Computed values

compound & symmetry & case & theory & remark & result \\
\hline
TiMoSi & P-62m & - & DFT-PBEsol & - & density of states within about 0.2 eV of the Fermi level 0.925 states/eV per atom \\
B2 IrAl & Pm-3m & - & rSCAN & doubtful & density of states within about 0.2 eV of the Fermi level 0.235 states/eV per atom \\
NbNi4Sn & F-43m & - & DFT-PBEsol & - & density of states within about 0.2 eV of the Fermi level 0.835 states/eV per atom; spin polarisation near the Fermi level -19.71 %; largest spin moment on one atom 0.194 μB \\
TlSe & P63/mmc & started as NiAs type & DFT (r2SCAN) & - & density of states within about 0.2 eV of the Fermi level 0.332 states/eV per atom; energy relative to the I4/mcm structure 63.30 meV/atom \\
Hf2Au & I4/mmm & (001) plane strained biaxially by +0.75% & DFT-PBE & - & density of states within about 0.2 eV of the Fermi level 0.381 states/eV per atom; mean Fermi velocity 4.619 10⁵ m/s; energy relative to the unstrained cell 0.983 meV/atom; mean in-plane stress, positive in tension 1.113 GPa \\
NiZnSb & F-43m & +1% uniaxial deformation along [111] & rev-vdW-DF2 & - & density of states within about 0.2 eV of the Fermi level 0.369 states/eV per atom; mean Fermi velocity 8.524 10⁵ m/s \\
RuWN2 & P4/mmm & on the lattice of ZrWN2 & WC & - & density of states within about 0.2 eV of the Fermi level 0.875 states/eV per atom; mean Fermi velocity 3.344 10⁵ m/s \\
NbSiC2 & P3m1 & - & DFT-PBEsol & - & density of states within about 0.2 eV of the Fermi level 0.252 states/eV per atom \\
Sn5Ge3 & P-43m & - & DFT-PBEsol & doubtful & density of states within about 0.2 eV of the Fermi level 0.065 states/eV per atom \\
Fe3ZnC & Pm-3m & - & LAK & - & density of states within about 0.2 eV of the Fermi level 0.681 states/eV per atom; spin polarisation near the Fermi level -59.35 %; largest spin moment on one atom 2.530 μB \\
TiVMoN3 & P3m1 & at 4.5 GPa & DFT-PBEsol & - & density of states within about 0.2 eV of the Fermi level 0.517 states/eV per atom \\
TaSe2 & - & 2D form, ΔL/L_0 = +2% along the in-plane direction orthogonal to a shortest lattice vector, other dimensions clamped & DFT-PBE & - & density of states within about 0.2 eV of the Fermi level 0.809 states/eV per atom; energy relative to the unstrained cell 4.234 meV/atom; uniaxial stress, positive in tension 1.937 N/m \\
Ti3V2CN4 & R-3m & +2.4% uniaxial deformation along [11-20] & revPBE & - & density of states within about 0.2 eV of the Fermi level 0.501 states/eV per atom \\
CSi7 & P3m1 & - & DFT-PBEsol & - & density of states within about 0.2 eV of the Fermi level 0.106 states/eV per atom \\
Cs2HfTiBr6 & P-3m1 & - & BLYP & - & density of states within about 0.2 eV of the Fermi level 0.300 states/eV per atom; spin polarisation near the Fermi level -16.73 %; largest spin moment on one atom 1.216 μB \\
Ca2CdGe & Fmmm & +1% uniaxial deformation along [001] & revPBE & - & density of states within about 0.2 eV of the Fermi level 0.348 states/eV per atom; energy relative to the unstrained cell 0.548 meV/atom; uniaxial stress, positive in tension 0.621 GPa \\